r2SCAN+rVV10 predicts that the band of the O-H stretch of weakly hydrogen-bonded OH bonded to Si (2 modes per cell) at the reacting site after the step O-H* + Si(nPr)Cl3 → O-SiCl3* + C3H8 on (101) surface of α-cristobalite SiO$_2$ with 4.9 Q³ silanols/nm² (simulation cell of 1.6 nm²) (remark: such values missed their lab check in r2SCAN+rVV10; the product may have lower forms; rough for a hydrogen-bonded group) has an anharmonic frequency (Morse estimate) of 3559 1/cm.